Computed values

RbCsH2Se2 in Pm was studied in MACE-MPA-0 (machine-learned potential) (remark: doubtful: it relaxed to a cell whose proportions differ from the given one's by over 8%), where its V/N equals 31 Å³/atom.
Within SevenNet-0 (machine-learned potential), D019 MoRh3 in P63/mmc (remark: without LO-TO splitting) is found to have an ω_max(Γ) of 201 cm^-1.